[HSE06] O vacancy near the interface of SiO2 on Si3N4 (model 2), 2.2 Å into the amorphous SiO2 from interface 1, at a site bonded to 2 Si (remark: one site in one model): net spin moment (charge state -1) = 1 μB, shortest distance across the vacancy, Si-Si (charge state -1) = 2.62 Å, largest Hirshfeld spin of one atom, on Si (charge state -1) = 0.44 μB